DFT results

| crystal | space group | system | theory | remark | result |
|---|---|---|---|---|---|
| monoclinic ZrO2 | - | Hf_Zr-Ti_Zr complex, charge -1, spin 1/2, about C1 symmetry, nucleus: Ti with 7 O at 2.03 to 2.34 Å, part of the defect and with the most spin | r²SCAN on HSE06 geometries | transition-metal guests' couplings missed their lab check; much of the isotropic part may be the PAW potential's error; the orbital term is left out, and may be large; in a test radical the isotropic part was over 25% off the all-electron value | ⁴⁷Ti isotropic hyperfine coupling constant 22.7 MHz |
| 4H-SiC | - | Ti_Si-N_i complex, 4H polytype, charge 0, spin 1/2, on the quasi-cubic site of Si, about Cs symmetry, nucleus: Ti with 1 N at 1.92 Å and 4 C at 2.01 to 2.06 Å, part of the defect, 1.92 Å from the atom with the most spin | HSE | transition-metal guests' couplings missed their lab check | ⁴⁷Ti isotropic hyperfine coupling constant 3.01 MHz; axial component of the ⁴⁷Ti hyperfine tensor, (A∥ − a_iso)/2 0.56 MHz |
| HfSiO4 | I41/amd | F on O's site next to Ti on Hf's site, charge -1, spin 1, about Cs symmetry, nucleus: Ti with 7 O at 2.11 to 2.36 Å, part of the defect and with the most spin | DD-PBE0 on HSE06 geometries | transition-metal guests' couplings missed their lab check; much of the isotropic part may be the PAW potential's error; the orbital term is left out, and may be large | ⁴⁷Ti isotropic hyperfine coupling constant 43.4 MHz |
| wurtzite AlN | No. 186 | Ti_Al-Zn_Al complex, charge -1, spin 1/2, about Cs symmetry, nucleus: Ti with 4 N at 1.90 to 2.10 Å, part of the defect and with the most spin | HSE | transition-metal guests' couplings missed their lab check; much of the isotropic part may be the PAW potential's error; the orbital term is left out, and may be large | ⁴⁷Ti isotropic hyperfine coupling constant 39.4 MHz |
| rutile TiO2 | P42/mnm | Tc on Ti's site, charge -1, spin 1, about D2h symmetry, nucleus: Ti with 6 O at 1.86 to 2.05 Å, 2.84 Å from the atom with the most spin, mean of 2 alike | PBEsol on HSE06 geometries | hardly checked against measurements for such a metal; much of the isotropic part may be the PAW potential's error; the orbital term is left out, and may be large | ⁴⁷Ti isotropic hyperfine coupling constant -0.79 MHz |